crystal & symmetry & case & functional & remark & result \\
\hline
monoclinic zirconium dioxide & - & complex formed by F on the O site and Ti on the Zr site, charge -1, spin 1, on the O site with 3 Zr at a mean 2.09 Å, about C1 symmetry, nucleus: Ti with 6 O at 2.14 to 2.29 Å and 1 F at 2.20 Å, part of the defect and with the most spin & PBEsol on HSE06 geometries & - & spin density integrated over the atom's Voronoi cell 1.333 electrons \\
the reaction RhCl(PF3)2* → RhCl(PF3)* + PF3* on Rh(111) precovered with 6.4 CH3 per nm² & - & 1.57 nm² cell & harmonic transition-state theory on rev-vdW-DF2 & this method missed its lab check on clean surfaces' barriers; the barrier may be too high, as the path starts above the reactants' lowest state; any barrier to entering the layer is left out; may be too fast, as any rise to the separated fragments isn't counted & log10 γ (reaction probability per gas-phase collision with the surface, no blocking by the layer, 300 °C) 0.0 \\
(CH$_{3}$)$_{3}$CNH$_{2}$(ads) → (CH$_{3}$)$_{3}$CNH(ads) + H(ads) on HfN(100) with mixed Hf/N termination & - & - & RPBE//rev-vdW-DF2 & not checked against measurements & ΔE of reaction with adsorbates at infinite separation -0.60 eV \\
Ti2N & P42/mnm & I trapped at a vacancy of N & PBEsol on rescaled r²SCAN geometries & not checked against measurements; the lowest interstitial has a host atom off its site, which may take a high barrier to reach; in the undisturbed crystal it would dissolve less, bind to vacancies more strongly and perhaps move faster; the small cell strains the interstitial, raising its energy & log10 of the vacancy-to-host-atom ratio at which half of the iodine is trapped at 100 °C -18.2; log10 of the vacancy-to-host-atom ratio at which half of the iodine is trapped at 400 °C -10.3; log10 of the vacancy-to-host-atom ratio at which half of the iodine is trapped at 800 °C -6.6 \\
(V_S + 2H) defect near the interface of amorphous HfO$_{2}$ with a WS$_{2}$ monolayer & - & defect depth 1.5 Å from interface 1, host monolayer WS$_{2}$ & HSE06+D3(BJ) & one site in one model; its depth differs with its charge & total spin magnetisation in charge state 0 2 Bohr magnetons; largest local magnetic moment by Hirshfeld analysis, on W, charge state 0 0.56 Bohr magnetons \\
GaN(10$\bar{1}$0) with one NH$_{2}$ on each surface Ga atom and one H on each surface N atom & - & Cl atom (bonded to Mo; Cl-Mo 2.32 Å) of intact adsorbed MoO2Cl2, coverage 1.01 × 10¹⁴ cm⁻² & HSE06 ΔSCF on r²SCAN+rVV10 geometries & its lab check passed, but had no case like this & Cl 2p3/2 binding energy (referenced to the vacuum level of the adsorbate-free surface, calibrated to one measured line) 202.66 eV \\
clean rutile TiO$_{2}$(110) & - & surface Ti atom (bonded to 5 O, and to Si of the adsorbate; 1.2 Å below the adsorbate-free surface's top heavy atom) beside the adsorbed product of the step Si2Cl6 → SiCl3* + SiCl3* (SiCl3 = trichlorosilyl), coverage 0.87 × 10¹⁴ cm⁻² & HSE06 ΔSCF on r²SCAN+rVV10 geometries & its lab check passed, but had no case like this; its calibration, in a metal, may not carry over; the product may have lower forms; less sure for a transition metal in a compound & Ti 2p3/2 binding energy (referenced to the vacuum level of the adsorbate-free surface, calibrated to one measured line) 463.34 eV \\
F⁻-induced cleavage of the Si-C bond of SiF$_{3}$-CH$_{2}$F in water (cluster model of an as-deposited or plasma-treated low-k film) & - & microsolvated by 3 extra waters, 1 mol/L etchant, associative route & DLPNO-CCSD(T)/CBS//B3LYP-D4 plus ωB97M-V/SMD solvation & this method missed its lab check; the change with temperature is unreliable & common logarithm of the transition-state theory (TST) rate per bond per second in 1 molar etchant at 80 °C -6.4 \\